Relaxed structures from a DFT study of interstitial H near the interface of nitrided SiO2 on 4H-SiC(11-20)

They can include metastable forms and reference structures, such as a clean host or a free molecule. Learned potentials proposed many of the starting structures, and made any amorphous part.

A periodic cell (C68H5N12O60Si107, charge -1), relaxed in r2SCAN:
252
Lattice="10.6618 0 0 0 10.0772 0 0.2082 1.0451 27.3764" pbc="T T T"
Si 2.635 0.171 0.598
C 2.723 2.132 0.564
Si 0.948 2.881 0.635
Si 8.016 0.401 0.722
Si 9.952 5.386 0.678
Si 6.198 7.816 0.712
C 6.302 9.69 0.696
Si 6.268 2.854 0.782
N 0.878 4.644 0.847
Si 4.59 5.289 0.781
Si 0.935 7.842 0.766
N 1.005 9.606 0.842
N 7.853 2.151 0.9
N 6.213 4.607 0.894
N 4.623 7.04 0.903
N 10.009 7.137 0.891
C 0.039 2.127 2.125
C 8.934 4.667 2.117
C 7.205 7.171 2.148
C 3.618 9.659 2.122
C 8.961 9.7 2.148
Si 0.074 0.238 2.166
Si 5.375 0.263 2.197
C 5.346 2.146 2.24
Si 3.582 2.745 2.204
Si 8.91 2.776 2.171
C 3.583 4.642 2.218
Si 1.819 5.273 2.201
Si 7.165 5.284 2.197
C 1.874 7.154 2.212
Si 3.645 7.753 2.207
Si 8.98 7.798 2.177
Si 2.717 0.217 3.708
Si 8.068 0.246 3.73
C 2.691 2.116 3.721
C 8.062 2.149 3.741
Si 0.916 2.751 3.719
C 0.934 4.644 3.741
Si 9.821 5.281 3.724
C 9.829 7.183 3.742
Si 6.297 7.797 3.732
C 0.936 9.685 3.73
C 6.285 9.69 3.72
Si 6.269 2.766 3.761
C 6.284 4.66 3.753
Si 4.493 5.273 3.763
C 4.516 7.174 3.76
Si 0.956 7.792 3.751
Si 0.058 0.236 5.277
Si 5.392 0.236 5.269
C 0.047 2.131 5.264
C 5.378 2.132 5.28
Si 3.597 2.748 5.274
Si 8.935 2.759 5.285
C 3.602 4.638 5.284
C 8.937 4.649 5.265
Si 1.824 5.27 5.284
Si 7.162 5.281 5.29
C 1.84 7.168 5.279
C 7.174 7.175 5.269
Si 3.619 7.794 5.289
Si 8.949 7.797 5.283
C 3.612 9.683 5.255
C 8.943 9.686 5.267
C 2.712 2.129 6.81
C 8.044 2.134 6.815
Si 0.936 2.753 6.813
Si 6.266 2.757 6.821
C 0.939 4.641 6.815
C 6.272 4.646 6.819
Si 4.494 5.273 6.826
Si 9.828 5.277 6.816
C 4.502 7.169 6.821
C 9.834 7.17 6.812
Si 0.949 7.793 6.82
Si 6.279 7.795 6.812
C 0.944 9.681 6.811
C 6.274 9.683 6.801
Si 2.719 10.312 6.81
Si 8.052 10.316 6.814
C 5.375 2.132 8.343
C 10.709 2.127 8.343
C 8.936 4.642 8.348
C 1.838 7.167 8.344
C 7.17 7.17 8.337
C 3.606 9.683 8.344
C 8.94 9.681 8.343
Si 5.384 10.315 8.344
Si 3.599 2.753 8.362
Si 8.932 2.752 8.362
C 3.603 4.642 8.354
Si 1.827 5.273 8.36
Si 7.162 5.277 8.36
Si 3.612 7.793 8.364
Si 8.947 7.792 8.356
Si 10.716 10.31 8.361
C 2.705 2.128 9.898
C 8.037 2.127 9.89
Si 0.925 2.747 9.897
Si 6.261 2.756 9.886
C 0.935 4.636 9.886
C 6.27 4.645 9.889
Si 4.496 5.274 9.897
Si 9.821 5.27 9.9
C 4.51 7.17 9.894
C 9.838 7.164 9.881
Si 0.955 7.786 9.894
Si 6.286 7.795 9.884
C 0.94 9.676 9.896
C 6.275 9.682 9.865
Si 2.714 10.307 9.899
Si 8.053 10.309 9.893
C 5.373 2.141 11.408
C 10.694 2.123 11.416
Si 8.913 2.74 11.449
Si 3.585 2.757 11.449
C 3.616 4.649 11.427
C 8.919 4.631 11.434
Si 1.827 5.257 11.43
Si 7.149 5.281 11.438
C 1.852 7.161 11.408
C 7.177 7.175 11.402
Si 3.629 7.788 11.447
Si 8.964 7.786 11.434
C 3.608 9.685 11.43
C 8.932 9.681 11.426
Si 5.387 10.314 11.4
Si 10.712 10.305 11.459
C 9.891 7.142 12.94
C 6.27 9.685 12.929
C 2.661 2.131 13.018
C 8.002 2.123 13.002
Si 0.866 2.676 13.02
Si 6.248 2.771 12.968
C 0.924 4.597 12.966
C 6.264 4.659 13.013
Si 4.483 5.284 12.995
Si 9.84 5.263 12.961
C 4.568 7.165 13.01
Si 0.983 7.789 12.982
Si 6.35 7.786 12.989
C 0.955 9.676 13.002
Si 2.689 10.326 12.976
Si 8.036 10.307 12.987
N 5.217 2.133 14.241
N 2.033 7.075 14.212
N 10.567 1.929 14.292
N 3.488 4.61 14.303
N 7.379 7.139 14.255
N 8.895 9.63 14.331
Si 5.328 10.444 14.348
Si 3.634 2.859 14.447
Si 1.87 5.351 14.397
Si 9.009 2.698 14.509
C 8.994 4.609 14.533
Si 7.264 5.397 14.461
Si 3.59 7.809 14.464
Si 9.079 7.864 14.491
C 3.63 9.675 14.457
Si 10.58 10.124 14.589
H 10.698 8.471 14.835
H 3.114 10.034 15.357
O 6.3 10.096 15.58
O 0.906 5.142 15.719
H 8.39 2.22 15.765
O 6.456 4.954 15.805
Si 9.947 5.412 15.927
O 9.475 6.972 15.859
O 4.172 7.331 15.912
O 3.136 2.504 15.979
O 0.421 10.141 16.2
O 4.135 4.668 17.12
Si 5.718 5.049 17.215
Si 6.388 10.007 17.154
Si 3.321 3.299 17.39
O 9.582 4.896 17.433
Si 4.616 7.603 17.435
O 7.77 9.327 17.581
O 5.137 9.117 17.655
O 6.424 1.403 17.771
O 5.796 6.553 17.793
Si 0.5 10.042 17.797
O 1.885 3.54 18.07
O 6.387 3.996 18.243
O 1.944 9.514 18.327
O 0.29 1.455 18.368
O 4.213 2.48 18.483
O 3.39 7.375 18.468
O 10.07 9.124 18.601
Si 5.819 2.556 18.695
Si 9.894 5.026 19.004
Si 8.513 9.274 19.005
Si 0.969 2.694 19.102
O 0.412 6.116 19.287
Si 2.733 8.551 19.356
O 10.41 3.618 19.609
O 7.859 8.027 19.804
O 8.617 5.502 19.9
O 8.251 10.585 19.937
O 3.941 9.341 20.087
O 6.28 2.317 20.216
O 1.927 2.211 20.309
O 1.779 7.943 20.525
Si 0.644 6.823 20.727
Si 8.42 6.869 20.763
Si 7.199 1.205 20.951
O 9.881 7.418 21.241
Si 4.575 9.774 21.498
O 6.158 10.143 21.48
Si 2.402 1.85 21.784
O 3.774 1.026 21.925
O 1.024 5.725 21.872
O 7.455 6.62 22.032
O 8.055 1.969 22.105
O 1.19 1.01 22.478
O 4.316 8.558 22.535
O 9.679 4.125 22.646
O 2.696 3.182 22.658
O 6.999 4.213 22.943
Si 8.328 3.276 23.027
Si 0.181 5.169 23.142
Si 6.843 5.79 23.293
O 5.306 6.292 23.574
Si 4.945 7.871 23.846
O 10.185 6.379 23.962
O 6.397 8.522 24.06
Si 1.03 10.861 24.07
Si 2.317 3.409 24.209
O 1.206 4.562 24.229
O 10.141 10.717 24.432
O 1.924 9.606 24.516
O 8.589 2.783 24.558
O 7.7 5.98 24.665
O 1.638 2.079 24.833
O 7.564 10.521 25.006
O 3.6 3.76 25.103
Si 9.106 6.66 25.109
O 4.01 8.221 25.135
O 8.893 8.261 25.051
Si 8.898 1.331 25.185
Si 7.436 8.932 25.198
Si 2.855 9.178 25.766
Si 4.045 3.998 26.63
O 9.546 6.121 26.571
O 6.91 8.398 26.622
O 3.399 10.494 26.611
O 9.17 1.317 26.772
O 5.597 3.477 26.828
H 0.418 3.619 26.772
O 4.114 5.627 26.847
O 1.885 8.373 26.783
H 5.97 11.079 27.182

A periodic cell (C68H5N12O60Si107, net moment 1 μB), relaxed in r2SCAN:
252
Lattice="10.6618 0 0 0 10.0772 0 0.2082 1.0451 27.3764" pbc="T T T"
Si 2.628 0.165 0.589
C 2.718 2.127 0.552
Si 0.941 2.877 0.629
Si 8.012 0.402 0.719
Si 9.941 5.384 0.701
Si 6.185 7.818 0.708
C 6.297 9.691 0.696
Si 6.265 2.852 0.778
N 0.867 4.64 0.848
Si 4.582 5.282 0.767
Si 0.93 7.837 0.767
N 0.999 9.601 0.842
N 7.85 2.151 0.904
N 6.207 4.605 0.89
N 4.614 7.034 0.901
N 10.005 7.135 0.899
C 0.036 2.125 2.126
C 8.927 4.665 2.132
C 7.198 7.17 2.144
C 3.612 9.656 2.119
C 8.956 9.699 2.148
Si 0.069 0.236 2.163
Si 5.369 0.263 2.193
C 5.341 2.145 2.237
Si 3.576 2.741 2.193
Si 8.907 2.775 2.173
C 3.576 4.638 2.209
Si 1.814 5.269 2.196
Si 7.158 5.283 2.192
C 1.868 7.15 2.215
Si 3.638 7.749 2.202
Si 8.972 7.799 2.176
Si 2.713 0.215 3.701
Si 8.062 0.245 3.726
C 2.688 2.114 3.717
C 8.057 2.147 3.743
Si 0.913 2.749 3.714
C 0.929 4.641 3.74
Si 9.815 5.28 3.725
C 9.824 7.181 3.743
Si 0.951 7.79 3.747
Si 6.291 7.796 3.725
C 0.932 9.683 3.731
C 6.279 9.688 3.72
Si 6.264 2.764 3.755
C 6.277 4.658 3.751
Si 4.488 5.271 3.752
C 4.511 7.172 3.758
Si 0.054 0.236 5.273
Si 5.388 0.235 5.263
C 0.043 2.129 5.266
C 5.374 2.13 5.279
Si 3.593 2.747 5.265
Si 8.932 2.757 5.28
C 3.598 4.637 5.279
C 8.932 4.647 5.266
Si 1.821 5.269 5.276
Si 7.158 5.28 5.28
C 1.836 7.166 5.279
C 7.169 7.174 5.266
Si 3.614 7.793 5.282
Si 8.943 7.797 5.277
C 3.608 9.682 5.255
C 8.939 9.685 5.267
C 2.71 2.128 6.81
C 8.041 2.132 6.817
Si 0.934 2.752 6.807
Si 6.264 2.756 6.813
C 0.936 4.641 6.812
C 6.268 4.645 6.814
Si 4.491 5.272 6.814
Si 9.824 5.276 6.805
C 4.498 7.169 6.819
C 9.831 7.17 6.81
Si 0.945 7.792 6.811
Si 6.274 7.795 6.803
C 0.942 9.681 6.816
C 6.271 9.683 6.802
Si 2.716 10.312 6.804
Si 8.049 10.315 6.807
C 5.374 2.131 8.343
C 10.708 2.127 8.347
C 3.601 4.642 8.348
C 8.933 4.641 8.339
Si 1.825 5.272 8.346
Si 7.159 5.276 8.346
C 1.835 7.167 8.341
C 7.166 7.169 8.335
Si 8.942 7.792 8.342
C 3.605 9.683 8.348
C 8.939 9.681 8.344
Si 5.382 10.315 8.338
Si 3.599 2.754 8.353
Si 8.931 2.752 8.354
Si 3.61 7.794 8.354
Si 10.715 10.311 8.358
C 2.706 2.129 9.9
C 8.038 2.128 9.894
Si 0.927 2.747 9.89
Si 6.261 2.756 9.877
C 0.933 4.636 9.881
C 6.268 4.645 9.881
Si 4.494 5.275 9.88
Si 9.82 5.268 9.875
C 4.506 7.172 9.893
C 9.836 7.163 9.871
Si 0.952 7.788 9.876
Si 6.283 7.795 9.873
C 0.943 9.678 9.909
C 6.274 9.682 9.868
Si 2.719 10.31 9.896
Si 8.052 10.311 9.884
C 5.374 2.14 11.407
C 10.701 2.123 11.428
Si 8.915 2.739 11.445
Si 3.587 2.759 11.442
C 8.922 4.633 11.412
C 3.609 4.651 11.413
Si 1.827 5.26 11.411
Si 7.148 5.278 11.418
C 1.847 7.167 11.398
C 7.174 7.175 11.402
Si 3.627 7.794 11.437
Si 8.962 7.789 11.405
C 3.608 9.69 11.443
C 8.939 9.679 11.421
Si 5.394 10.316 11.4
Si 10.715 10.302 11.461
Si 9.849 5.278 12.935
C 9.888 7.16 12.934
Si 0.992 7.784 12.949
C 6.288 9.682 12.94
C 2.664 2.139 13.029
C 8.006 2.099 13.01
Si 0.886 2.713 13
Si 6.245 2.764 12.961
C 0.932 4.617 12.966
C 6.245 4.656 12.984
Si 4.473 5.284 12.969
C 4.549 7.167 13.008
Si 6.317 7.791 12.963
Si 2.706 10.332 12.993
Si 8.066 10.281 12.986
C 0.952 9.669 13.062
N 5.225 2.137 14.245
N 2.006 7.108 14.221
N 10.571 1.987 14.307
N 3.499 4.621 14.289
C 8.86 4.563 14.322
N 7.324 7.137 14.266
N 9.009 9.571 14.322
Si 1.894 5.365 14.382
Si 7.209 5.38 14.442
Si 8.942 7.806 14.408
Si 5.353 10.451 14.363
Si 8.98 2.725 14.517
Si 3.645 2.871 14.457
Si 3.583 7.822 14.473
C 3.653 9.686 14.473
Si 10.599 10.316 14.548
H 3.143 10.044 15.378
O 6.36 10.117 15.576
O 0.98 5.167 15.725
O 9.682 7.177 15.713
H 8.411 2.251 15.796
O 6.435 4.944 15.789
O 4.132 7.326 15.922
O 3.148 2.533 15.991
O 0.454 9.889 16.07
Si 10.712 6.239 16.559
O 4.143 4.702 17.128
Si 5.729 5.071 17.216
Si 6.393 10.024 17.16
H 0.944 7.138 17.279
Si 3.335 3.333 17.408
Si 4.621 7.616 17.435
O 9.776 5.349 17.56
O 5.117 9.143 17.605
O 7.753 9.323 17.615
Si 0.545 9.98 17.704
O 6.423 1.425 17.764
O 5.83 6.588 17.754
O 0.393 1.454 18.099
O 1.901 3.585 18.086
O 6.411 4.022 18.231
O 1.966 9.468 18.288
O 4.231 2.517 18.498
O 3.438 7.372 18.51
O 10.085 9.156 18.555
Si 5.841 2.585 18.699
Si 0.942 2.657 19.005
Si 8.537 9.297 19.02
Si 9.97 5.061 19.138
O 10.305 3.513 19.442
Si 2.771 8.565 19.375
O 0.588 5.953 19.584
O 7.952 8.037 19.84
O 8.278 10.613 19.94
O 8.697 5.517 20.032
O 3.977 9.393 20.061
O 6.325 2.362 20.208
O 1.809 2.147 20.27
O 1.834 7.995 20.57
Si 0.755 6.85 20.913
Si 8.502 6.914 20.851
Si 7.233 1.251 20.959
O 9.965 7.46 21.318
Si 4.58 9.841 21.489
O 6.166 10.21 21.484
Si 2.334 1.848 21.754
O 3.752 1.094 21.869
O 8.106 2.021 22.092
O 1.156 5.854 22.125
O 7.515 6.701 22.1
O 1.176 0.954 22.465
O 4.312 8.628 22.526
O 2.571 3.194 22.632
O 9.757 4.158 22.666
O 7.062 4.268 22.926
Si 8.383 3.322 23.028
Si 0.225 5.191 23.276
Si 6.854 5.833 23.311
O 5.306 6.329 23.528
Si 4.939 7.904 23.825
O 6.388 8.559 24.049
O 10.164 6.371 24.067
Si 1.017 10.823 24.061
Si 2.307 3.377 24.221
O 1.205 4.533 24.368
O 10.126 10.716 24.424
O 1.893 9.56 24.517
O 8.617 2.809 24.555
O 7.651 6.009 24.718
O 1.653 2.028 24.822
O 7.552 10.553 25.004
O 3.625 3.708 25.078
O 4.003 8.22 25.121
O 8.871 8.281 25.078
Si 8.897 1.349 25.183
Si 9.057 6.679 25.173
Si 7.417 8.964 25.197
Si 2.843 9.162 25.763
Si 4.048 3.982 26.611
O 9.48 6.12 26.627
O 6.876 8.415 26.61
O 3.386 10.483 26.603
O 9.168 1.323 26.77
O 5.601 3.467 26.825
H 0.399 3.607 26.778
O 4.112 5.612 26.832
O 1.886 8.358 26.792
H 5.965 11.082 27.182

A periodic cell (C68H5N12O60Si107, charge -1), relaxed in r2SCAN:
252
Lattice="10.6618 0 0 0 10.0772 0 0.2082 1.0451 27.3764" pbc="T T T"
Si 2.633 0.17 0.604
C 2.721 2.131 0.562
Si 0.945 2.882 0.641
Si 8.012 0.401 0.732
Si 9.949 5.387 0.685
Si 6.195 7.816 0.717
C 6.299 9.69 0.701
Si 6.264 2.853 0.787
Si 4.584 5.287 0.784
Si 0.932 7.842 0.775
N 1.002 9.606 0.844
N 7.85 2.152 0.905
N 0.875 4.645 0.852
N 6.209 4.607 0.896
N 4.62 7.04 0.904
N 10.005 7.138 0.894
C 0.037 2.128 2.13
C 8.93 4.668 2.121
C 3.615 9.659 2.127
Si 0.072 0.239 2.171
Si 5.372 0.263 2.204
C 5.343 2.147 2.245
Si 3.579 2.746 2.209
Si 8.908 2.778 2.178
C 3.579 4.643 2.221
Si 1.815 5.274 2.209
Si 7.16 5.285 2.203
C 1.87 7.154 2.218
C 7.201 7.172 2.152
Si 3.642 7.753 2.213
Si 8.976 7.799 2.184
C 8.959 9.701 2.155
Si 2.714 0.219 3.717
Si 8.065 0.248 3.739
C 2.689 2.119 3.727
C 8.059 2.152 3.747
Si 0.913 2.753 3.728
C 0.931 4.646 3.749
Si 9.817 5.284 3.732
C 9.825 7.185 3.746
Si 6.293 7.799 3.74
C 0.934 9.688 3.732
C 6.281 9.691 3.727
Si 6.266 2.767 3.769
C 6.28 4.661 3.759
Si 4.489 5.275 3.77
C 4.511 7.176 3.767
Si 0.953 7.795 3.761
Si 0.055 0.238 5.282
Si 5.389 0.239 5.278
C 0.045 2.134 5.273
C 5.375 2.135 5.288
Si 3.594 2.751 5.284
Si 8.934 2.761 5.293
C 3.599 4.641 5.292
C 8.934 4.651 5.272
Si 1.821 5.277 5.295
Si 7.159 5.284 5.297
C 1.834 7.172 5.287
C 7.168 7.178 5.276
Si 3.612 7.797 5.299
Si 8.945 7.801 5.289
C 3.608 9.687 5.264
C 8.94 9.689 5.272
C 2.711 2.133 6.823
C 8.042 2.135 6.822
Si 0.934 2.762 6.825
Si 6.265 2.76 6.829
C 0.938 4.649 6.827
C 6.268 4.65 6.827
Si 4.489 5.279 6.836
Si 9.826 5.282 6.824
C 4.493 7.174 6.832
C 9.829 7.175 6.815
Si 0.945 7.797 6.838
Si 6.269 7.799 6.821
C 0.939 9.686 6.811
C 6.274 9.687 6.809
Si 2.713 10.315 6.823
Si 8.051 10.317 6.822
C 7.161 7.174 8.345
C 5.376 2.135 8.355
C 10.707 2.141 8.354
Si 3.6 2.761 8.374
Si 8.932 2.758 8.366
C 3.601 4.649 8.366
C 8.933 4.64 8.353
Si 1.822 5.293 8.376
Si 7.162 5.282 8.365
C 1.819 7.181 8.37
Si 3.591 7.796 8.379
Si 8.939 7.794 8.355
C 3.61 9.686 8.355
C 8.941 9.688 8.356
Si 0.063 10.327 8.36
Si 5.381 10.314 8.351
C 2.717 2.136 9.918
C 8.04 2.138 9.9
Si 0.925 2.741 9.919
Si 6.268 2.76 9.893
C 0.938 4.635 9.906
C 6.273 4.647 9.9
Si 4.497 5.279 9.904
Si 9.821 5.27 9.9
C 9.816 7.148 9.862
C 4.501 7.174 9.909
Si 6.278 7.796 9.89
C 0.969 9.721 9.867
C 6.266 9.683 9.875
Si 2.722 10.32 9.902
Si 8.039 10.325 9.899
Si 0.908 7.839 9.965
C 5.391 2.135 11.427
C 10.703 2.101 11.441
C 3.629 4.637 11.44
C 8.927 4.626 11.448
Si 1.843 5.253 11.442
Si 7.16 5.291 11.436
C 1.901 7.125 11.419
C 7.172 7.181 11.409
Si 9.008 7.83 11.411
C 8.888 9.714 11.432
Si 5.401 10.309 11.419
Si 8.936 2.729 11.458
Si 3.601 2.751 11.46
Si 3.63 7.789 11.465
C 3.606 9.687 11.465
Si 10.714 10.187 11.462
Si 0.682 8.023 12.482
C 2.679 2.131 13.048
C 8.026 2.117 13.043
Si 0.889 2.696 13.004
Si 6.265 2.761 12.978
C 0.945 4.62 12.997
C 6.272 4.65 13.02
Si 4.491 5.271 12.995
Si 9.847 5.266 12.961
C 9.817 7.121 12.968
C 4.551 7.154 13.032
Si 6.329 7.783 12.97
C 6.293 9.678 12.965
Si 2.714 10.324 13.029
Si 8.069 10.292 13
C 0.971 9.74 13.141
N 5.247 2.13 14.267
N 3.517 4.595 14.319
N 7.319 7.129 14.292
N 9.017 9.569 14.348
N 10.577 2.012 14.353
Si 1.905 5.317 14.448
Si 8.937 7.803 14.432
Si 5.368 10.446 14.382
Si 3.663 2.849 14.462
Si 8.987 2.75 14.54
C 8.986 4.646 14.55
Si 7.241 5.372 14.464
N 2.146 7.046 14.536
Si 3.701 7.82 14.535
C 3.679 9.681 14.508
Si 10.604 10.335 14.57
H 1.496 7.441 15.21
H 3.171 10.038 15.413
O 6.36 10.105 15.608
O 0.898 5.102 15.746
O 9.675 7.094 15.746
H 8.403 2.249 15.806
O 6.48 4.933 15.83
Si 9.96 5.468 15.906
O 4.447 7.405 15.932
O 3.172 2.522 16.008
O 0.432 9.869 16.105
O 4.193 4.692 17.162
Si 6.492 10.038 17.178
Si 5.781 5.052 17.257
Si 3.379 3.32 17.415
O 9.519 5.043 17.414
Si 4.78 7.625 17.484
O 7.898 9.385 17.574
Si 0.562 9.974 17.724
O 6.509 1.437 17.784
O 5.293 9.13 17.763
O 5.922 6.542 17.86
O 0.429 1.449 18.127
O 1.952 3.582 18.105
O 1.998 9.437 18.248
O 6.447 4 18.282
O 3.503 7.366 18.449
O 4.269 2.481 18.496
O 10.151 9.15 18.641
Si 5.874 2.561 18.72
Si 0.981 2.665 19.015
Si 9.881 5.013 18.982
Si 8.584 9.286 19.025
O 0.44 6.044 19.297
Si 2.783 8.514 19.326
O 10.355 3.538 19.449
O 7.918 8.017 19.775
O 8.639 5.478 19.926
O 8.295 10.575 19.978
O 3.944 9.341 20.081
O 6.321 2.313 20.239
O 1.841 2.147 20.282
O 1.819 7.891 20.473
Si 0.677 6.787 20.72
Si 8.452 6.865 20.762
Si 7.225 1.195 20.98
O 9.921 7.408 21.222
Si 4.574 9.786 21.492
O 6.162 10.14 21.48
Si 2.367 1.833 21.76
O 3.766 1.048 21.878
O 1.047 5.712 21.885
O 7.479 6.64 22.027
O 8.07 1.961 22.136
O 1.188 0.972 22.475
O 4.31 8.582 22.54
O 2.651 3.174 22.629
O 9.701 4.115 22.648
O 7.021 4.228 22.929
Si 8.341 3.282 23.042
Si 0.195 5.165 23.156
Si 6.856 5.806 23.285
O 5.316 6.308 23.549
Si 4.946 7.883 23.846
O 10.187 6.378 23.961
O 6.398 8.534 24.061
Si 1.028 10.848 24.073
Si 2.322 3.401 24.198
O 1.22 4.564 24.243
O 10.138 10.728 24.434
O 1.916 9.593 24.525
O 8.592 2.798 24.575
O 7.704 5.99 24.661
O 1.645 2.071 24.819
O 8.893 8.267 25.045
O 7.565 10.53 25.005
O 3.61 3.747 25.089
Si 9.11 6.668 25.113
O 4.009 8.22 25.134
Si 8.898 1.34 25.197
Si 7.437 8.941 25.202
Si 2.853 9.173 25.776
Si 4.044 3.994 26.627
O 9.548 6.127 26.572
O 6.91 8.404 26.623
O 3.396 10.493 26.612
O 9.169 1.316 26.781
O 5.597 3.475 26.829
H 0.414 3.62 26.778
O 4.112 5.623 26.845
O 1.885 8.368 26.791
H 5.967 11.082 27.188
